We ran rev-vdW-DF2//r²SCAN+rVV10 on the reaction MoCl5 → MoCl4* + Cl* at a full inhibitor layer of acetylacetone (enol) (bound by Hacac → C5H7O2* + ½ H2; 3.4 per nm²) on bare TiN(100) (1.78 nm² cell) (remark: not checked against measurements; a product has no bond to the surface, and might desorb) and found that its ΔE, separated reactants → adsorbed products is -1.46 eV. We ran transition-state theory on HSE06-D3(BJ)//r²SCAN+rVV10 on the reaction Ru(tmm)(CO)3 → Ru(tmm)(CO)2* + CO (Ru(tmm)(CO)3 = tricarbonyl(trimethylenemethane)ruthenium) on monoclinic ZrO2(-111), hydroxylated (4.5 bridging OH per nm²) (10 Pa gas pressure, 1.33 nm² cell) (remark: r2SCAN+rVV10 missed its lab check on sticking probabilities) and found that its log10 of the net rate per site in s⁻¹ at 150 °C, ignoring competing reactions is -10.0, its log10 of the net rate per site in s⁻¹ at 250 °C, ignoring competing reactions is -8.3, its log10 of the net rate per site in s⁻¹ at 350 °C, ignoring competing reactions is -7.0 and its log10 of the net rate per site in s⁻¹ at 450 °C, ignoring competing reactions is -6.1. When a 5-atom W cluster on bare WC(0001), ending in W (unreacted adsorbed state) is calculated with PBEsol (remark: the same calculation in r2SCAN+rVV10 missed its lab check), the energy of the heaped or upright form less the flat-lying form is 1.01 eV. When a silicon substitutional on gallium neighboring a silicon substitutional on gallium in monoclinic indium gallium zinc oxide (InGaZnO4) in P2/m (Ga and Zn ordered in rows, charge +2, Ci but nearly C2h symmetry, local vibrational mode: the 4th highest of 8) is calculated with r2SCAN (remark: its lab check passed, but had no case like this), the isotopic shift of the harmonic frequency on replacing both ²⁸Si atoms of the defect with ³⁰Si is -9.2 cm⁻¹. We ran r²SCAN+rVV10 on O_Cl in free-standing monolayer β-ZrNCl (remark: a carrier spreads over the cell; one charge is never the lowest in HSE06 (negative U); such values missed their lab check) and found that its E(1+/0) - E_VBM is 0.32 eV, its E_CBM - E(1+/0) is 1.88 eV, its vacuum-aligned ε(+1/0) is -6.63 eV, its E(0/1−) - E_VBM is 0.30 eV, its E_CBM - E(0/1−) is 1.89 eV and its vacuum-aligned ε(0/-1) is -6.64 eV. We ran B2GP-PLYP-D3(BJ)//ωB97X-D3(BJ) on the reaction RuCl3(OH)(g) + e⁻ → RuCl3⁺(g) + OH⁻(g) + e⁻ (remark: not checked against measurements) and found that its thermochemical threshold at 0 K is 10.33 eV. When Al randomly substituted for Ni in cubic intermetallic NiAl in Pm-3m (defect-to-lattice-site ratio 11.8:100, corresponding to 24% of the nickel positions) is calculated with r²SCAN on PBEsol geometries (remark: a cell changed shape, which a film might not allow), the N(EF) is 0.28 states/(eV atom). When the aqueous HF + H3O⁺ etch step on SiN_x (cage cluster Si4(NH)6, Si-N bond broken at corner SiH-NH, other corners H-passivated) (1 mol dm⁻³ preassociated etchant, 3 further water molecules treated explicitly, direct adduct-free route, not the lowest-lying one located) is calculated with r²SCAN-D4/SMD//B3LYP-D4 (remark: this method missed its lab check; ωB97M-V's Si-N barriers are far below those from measured etch rates), the activation free energy at 25 °C (largest rise from the reactants or any earlier minimum) is 0.0 kJ mol⁻¹. When a C atom (bonded to 3 H and N; one of 6 alike) of intact adsorbed HfCp(NMe2)3 on a-HfO2 (6.7 OH/nm²) (adsorbed at an areal density of 0.84/nm²) is calculated with PBEsol ΔSCF on r²SCAN+rVV10 geometries (remark: its lab check passed, but had no case like this; one small patch, and a learned potential made the glass; at best metastable, as a reacted form is lower; a bond of the surface opens), the C 1s core-electron binding energy (CEBE) from the adsorbate-free substrate's vacuum level on a scale anchored to one measured line is 290.14 eV. When N2H4 adsorption on Si(100)-2×1 with a single Cl on each atom of every dimer (adsorbed without dissociation, 0.85/nm²) is calculated with r²SCAN+rVV10, the shortest bond from adsorbate N to surface Si is 1.98 Å, the shortest H-bond distance r(H···Cl), adsorbate N-H donor is 2.45 Å, the largest change in N-N bond length on adsorption is 0.020 Å and the largest adsorption-induced change in N-H bond length is 0.010 Å. When an O atom (bonded to 1 In, 1 Ga and 2 Zn; to 1 Ga and 3 Zn without the defect; 3.07 Å from the defect) at an O vacancy holding two H (charge 0; as two H on metals; the missing O was bonded to 2 In and 2 Zn; nearest metals Zn at 2.1 Å, Zn at 2.2 Å, In at 2.2 Å, In at 2.5 Å and Zn at 3.5 Å) in amorphous In-Ga-Zn-O (In:Ga:Zn = 1:1:2) is calculated with r2SCAN (remark: not checked against measurements; a learned potential made the glass; with the core hole its sign may differ), the initial-state ΔBE(O 1s) vs. the O mean in the defect-free film is -0.15 eV and the O 1s binding energy shift in the initial-state approximation, relative to the same atom without the defect is -0.07 eV. We ran r2SCAN on O-vacancy defect near the interface of an amorphous Al2O3 film on amorphous SiO2 (interface 1, depth 2.6 Å into a-Al2O3, 3 aluminum neighbors) (remark: one site in one model; one charge is only metastable; the glass itself may hold the carrier; the same calculation in HSE06 missed its lab check) and found that its Fermi level above the amorphous Al2O3 VBM at which charge states 0 and -1 have equal formation energy is 5.05 eV.